Computed values

crystal & symmetry & method & quadrupole coupling size (Au) [MHz] & highest NQR line (Au) [MHz] \\
\hline
K2AuBr7 & I4/mmm & r2SCAN+rVV10 & 72.3 & 36.2 \\
La3IrAu & Cmcm & r2SCAN & 351 & 176 \\